DFT results

Q: What does HSE06 give for monoclinic Li2BaSiSSe3 (space group Cm, no. 8)?
A: The hole effective mass mh* harmonically averaged over directions is 0.699 m_e.

Task: estimate the PBEsol result for tetragonal AlGaTeSe4 (space group I-4, no. 82).
Answer: hole effective mass mh* harmonically averaged over directions 0.874 m_e, shear modulus (VRH average) 21.68 GPa, Hill-averaged Young's modulus 49.81 GPa, largest normal-mode wavenumber at the simulation cell's Brillouin-zone center 371.4 cm-1, energy relative to the composition-weighted average of Al2TeSe4 and Ga2TeSe4 in their I4/m forms 1.313 meV atom⁻¹ and Poisson's ratio νH in the Hill approximation 0.149